{"compound": "AuInSn", "space_group": "P42/mmc", "method": "HSE", "computed Eg [eV]": 0.00}
{"compound": "MnGeF4", "space_group": "Pmn21", "method": "HSE", "computed Eg [eV]": 5.09}
{"compound": "Ca(AsF6)(BF4)", "space_group": "Pnma", "method": "HSE", "computed Eg [eV]": 7.94}
{"compound": "CrAu3", "space_group": "Pmmn", "method": "r²SCAN", "computed Eg [eV]": 0.00}
{"compound": "Y2CoAuC", "space_group": "P4/mmm", "method": "HSE", "computed Eg [eV]": 0.00}
{"compound": "AgAuF4", "space_group": "C2/c", "method": "r²SCAN+rVV10", "computed Eg [eV]": 1.61}
{"compound": "BaCuMnSe3", "space_group": "Cmcm", "method": "r²SCAN", "computed Eg [eV]": 0.00}
{"compound": "AgAuF6", "space_group": "P312", "method": "HSE", "computed Eg [eV]": 1.48}
{"compound": "Tl6SnCl8", "space_group": "R-3", "method": "HSE", "computed Eg [eV]": 3.54}
{"compound": "Y3AlSe6", "space_group": "Cmc21", "method": "HSE", "computed Eg [eV]": 2.62}
{"compound": "C16H8F8I4S2", "space_group": "P-1", "method": "HSE", "computed Eg [eV]": 4.13}
{"compound": "HfOsBe4", "space_group": "F-43m", "method": "HSE", "computed Eg [eV]": 0.49}
{"compound": "HfCr2Ga4", "space_group": "I4/mmm", "method": "HSE", "computed Eg [eV]": 0.00}
{"compound": "VF3·3H2O", "space_group": "R3m", "method": "HSE", "computed Eg [eV]": 3.93}
{"compound": "Pt5Ga", "space_group": "Cmmm", "method": "r²SCAN", "computed Eg [eV]": 0.00}
{"compound": "NiPd7Pt4", "space_group": "P-3m1", "method": "HSE", "computed Eg [eV]": 0.00}
{"compound": "Cr4OF11", "space_group": "P2", "method": "HSE", "computed Eg [eV]": 2.58}
{"compound": "CsRb2CuO2", "space_group": "I4/mmm", "method": "HSE", "computed Eg [eV]": 2.84}
{"compound": "Rb3SmBi2Te6", "space_group": "C2/m", "method": "HSE", "remark": "4f levels left out", "computed Eg [eV]": 2.31}
{"compound": "Mg(N3)2·6H2O", "space_group": "Fmmm", "method": "r²SCAN+rVV10", "computed Eg [eV]": 5.05}
{"compound": "TiNi3Al2", "space_group": "P-3m1", "method": "r²SCAN", "computed Eg [eV]": 0.00}
{"compound": "SrCuIrO6", "space_group": "C2", "method": "r²SCAN", "computed Eg [eV]": 0.54}
{"compound": "Ti6MnFe5", "space_group": "Cmmm", "method": "r²SCAN", "computed Eg [eV]": 0.00}
{"compound": "AgRhF6", "space_group": "P-1", "method": "HSE", "computed Eg [eV]": 1.54}